Simulation summary

## GaPdSc(11-20) slab [P-6m2], 10.9 Å thick
DFT-PBEsol results
specific surface energy: 1.70 J/m^2

## CuIrS2 [P2/m], (100) surface, 5.9 Å film
DFT-HSE06 results
specific surface energy: 0.86 J/m^2

## Zn5Se3Te2(11-20) slab [R3m], 6.2 Å thick
DFT-r2SCAN results
specific surface energy: 0.36 J/m^2

## HfNiGe [P63mc], (10-10) surface, 14.0 Å film
BEEF-vdW results
remark: doubtful: it includes the strain energy of another functional's geometry
specific surface energy: 2.12 J/m^2

## MoW4Ta(001) slab [P2_1/m], 15.5 Å thick
DFT-HSE06 results
remark: doubtful: it includes the strain energy of another functional's geometry
specific surface energy: 3.58 J/m^2

## Ga2Te5(101) slab [I4/m], 10.3 Å thick
rSCAN results
remark: doubtful: it includes the strain energy of another functional's geometry
specific surface energy: 0.28 J/m^2

## CdS [P42/mnm], (001) surface, 10.4 Å film
DFT (LDA) results
remark: doubtful: it includes the strain energy of another functional's geometry
specific surface energy: 0.54 J/m^2

## Zn6Se5Te(10-10) slab [P31m], 18.1 Å thick
DFT-HSE06 results
specific surface energy: 0.30 J/m^2

## Ir2YB2(010) slab [Fddd], 4.6 Å thick
DFT (LDA) results
remark: doubtful: it includes the strain energy of another functional's geometry
specific surface energy: 2.38 J/m^2

## GaPt6Ba2As(11-20) slab [R-3m], 13.4 Å thick
DFT-PBEsol results
specific surface energy: 1.01 J/m^2

## Hf3Co2NiSi3 [P3m1], (11-20) surface, 7.9 Å film
r²SCAN+rVV10 results
specific surface energy: 2.16 J/m^2

## Zn4HgS2Te3(010) slab [Cm], 8.3 Å thick
Stillinger-Weber (force field) results
specific surface energy: 0.73 J/m^2

## VIr2Zn [P4/mmm], (110) surface, 3.9 Å film
DFT-r2SCAN results
specific surface energy: 2.58 J/m^2

## MnCoPtGa [F-43m], (110) surface, 8.4 Å film
rev-vdW-DF2 results
remark: doubtful: it includes the strain energy of another functional's geometry
specific surface energy: 1.90 J/m^2

## LaRuIrGa2 [I-4m2], (100) surface, 6.5 Å film
vdW-DF-cx results
remark: doubtful: it includes the strain energy of another functional's geometry
specific surface energy: 2.00 J/m^2

## In4Cu(001) slab [P4/nbm], 5.8 Å thick
HSEsol results
remark: doubtful: it includes the strain energy of another functional's geometry
specific surface energy: 0.50 J/m^2